* a-Ga-Zn-O (cation ratio Ga:Zn = 1:1), hydroxyl's O at interstitial H (charge -1; with two electrons trapped on metals): r2SCAN ΔSCF (remark: a learned potential made the glass; some sites may ionize in a larger cell; most sites include a lasting rearrangement of the glass) intersite spread in the chemical shift of the O 1s photoelectron binding energy (1σ, 33 sites) 0.44 eV